| Crystal | Space group | Case | Method | Remark | Electron effective mass [m_0] | observed |
|---|---|---|---|---|---|---|
| ordered PbS0.5Se0.5 | Fd-3m | - | DFT-LDA | - | 0.13 | - |
| tetragonal barium titanate | - | +1% uniaxial strain along [001], other dimensions held | DFT (PBE) | doubtful | 0.66 | unstrained BaTiO3 (P4mm): electron mass = 6.5 m_e |
| GeSi13 | R3m | - | DFT (PBE) | - | 0.27 | - |
| Mn2SSe | C2/m | - | DFT-LDA | doubtful | 0.79 | - |
| BaPbF4 | P4/nmm | - | optB88-vdW | - | 0.59 | - |
| Ga2Al2P3As | Pm | +1.2% uniaxial strain along [100] | DFT (PBEsol) | - | 0.32 | - |
| LiAgNb2O6 | R3 | - | DFT (PBE) | - | 2.00 | - |
| ordered W0.75Mo0.25Se2 | P-6m2 | - | LAK | - | 0.52 | - |
| MgIn2SiO6 | I4/m | - | DFT-LDA | - | 0.24 | - |
| ordered Zr0.25Ti0.75O2 | P2/m | +3% biaxial strain in the (100) plane, other dimensions held | GFN1-xTB (tight binding) | - | 1.84 | - |
| ordered In0.75Ga0.25Te | P3m1 | -2% biaxial strain in the (0001) plane | PBE+D3(BJ) | doubtful | 0.31 | - |
| Li8HfO6 | R-3 | at 2.5 GPa | DFT (PBEsol) | doubtful | 1.50 | - |
| Rb2NiTe2 | Immm | - | RPBE | - | 0.57 | - |
| sodium gallate | R-3m | - | DFT (PBEsol) | - | 0.30 | - |
| cubic aluminum phosphide | - | -0.8% biaxial strain in the (110) plane | DFT (PBE) | doubtful | 0.34 | - |
| Ge2Ga2O5 | P-3m1 | - | DFT (PBE) | - | 0.21 | - |
| Ba3HfTi2O9 | Amm2 | +1% uniaxial strain along [001] | DFT (PBE) | - | 0.89 | - |
| ordered GaP0.25As0.75 | Amm2 | +1.5% biaxial strain in the (001) plane | DFT-LDA | - | 0.03 | GaP0.25As0.75 (alloy, F-43m): electron mass = 0.15 m_e (5.7e+18 carriers per cm³, 300 K, n-type, reflectivity and Faraday rotation) |
| ordered Sn0.25Si0.75C | Amm2 | - | DFT (PBEsol) | - | 0.29 | - |
| LiAgTaNbO6 | R3 | -1% uniaxial strain along [1-100] | DFT (PBEsol) | - | 1.15 | - |
| boron phosphate | P1 | -2% biaxial strain in the (001) plane | DFT (PBEsol) | - | 0.84 | - |
| Ba3Ti2SnO9 | Cmmm | at 10 GPa | r2SCAN meta-GGA | - | 1.89 | - |
| HfCl4 | P2/c | - | PBE+D3(BJ) | - | 2.74 | - |
| ordered Sn0.5Ge0.5S2 | I-4 | +2.4% uniaxial strain along [100] | mBJ | - | 0.57 | - |